Calculated properties

SiH₃SiHSiH₃ adsorbate on the Co/Si-terminated CoSi₂(110) facet
functional: rev-vdW-DF2
remark: this method missed its lab check; an adsorbate has partly split; some starts fell apart, so it may be short-lived
formation energy w.r.t. SiH₄(g) + H₂(g): -2.22 eV

O_i defect in amorphous In-Ga-Zn oxide, cation ratio In:Ga:Zn = 1:3:6, site of a peroxide dumbbell at defect charge 0, one O lying 1.88 Å from Ga and 2.04 Å from Zn, its partner 1.99 Å from Ga and 2.00 Å from Zn, Fermi level at E_C, half of one O₂ molecule as reference
functional: HSE
remark: a learned potential made the glass; not checked against measurements, and a related check on crystals missed; a single hole may be bound too weakly; one site in one model; a lower form of another sort isn't counted
defect formation energy E^f[X^q] for q = -1: 0.76 eV

CH₃C(C)CH_ads on iridium (111)
functional: optB88-vdW//rev-vdW-DF2
remark: the same calculation in rev-vdW-DF2 missed its lab check
formation energy w.r.t. CH₄(g) + H₂(g): 3.36 eV

interstitial H near the SiO₂/Si(110) interface, 0.0 Å into the Si from interface 2, bonded to 1 O at charge +1, bonded to 1 Si at charge -1, Fermi level at the VBM of Si, against H2 molecules
functional: r²SCAN
remark: one site in one model; not checked against measurements
E^f (q = 0): 1.36 eV
E^f (q = -1): 1.71 eV

oxygen vacancy (V_O) close to the interface between amorphous Al₂O₃ and amorphous InGa₃Zn₂O₈, at a depth of 1.2 Å in amorphous Al₂O₃ from interface 2, 3-fold coordinated by Al, E_F = E_VBM of a-InGa₃Zn₂O₈, relative to molecular O₂
functional: HISS
remark: one site in one model; a nearby site is lower; a lower state of another sort isn't counted; not converged with the cell's size; a lower structure may be missing; not checked against measurements
E^f (q = +2): -3.09 eV

CH₂OH_ads on ruthenium (101̄1)
functional: optB88-vdW//rev-vdW-DF2
remark: the same calculation in rev-vdW-DF2 missed its lab check
formation energy referenced to gas-phase CH₄, H₂O and H₂: 0.62 eV

incorporated water (one molecule, as H2O or two hydroxyls) in amorphous In-Ga-Zn-O with [In]:[Ga]:[Zn] = 10:1:1, mean over sites beside voids, Fermi level at the conduction band minimum, against water vapour
functional: HISS
remark: a learned potential made the glass; not checked against measurements, and a related check on crystals missed; without dispersion
formation energy (charge 0, as two hydroxyls): -1.39 eV
formation energy (charge 0, as a whole molecule): -0.60 eV

an O vacancy near the interface of amorphous SiO2 on amorphous InGaZnO4, 4.3 Å into the amorphous InGaZnO4 from interface 2, at a site bonded to 4 Zn, Fermi level at the VBM of amorphous InGaZnO4, against O2 molecules
functional: r²SCAN
remark: one site in one model; includes a wider rearrangement of the stack; not checked against measurements
E^f (q = 0): 3.83 eV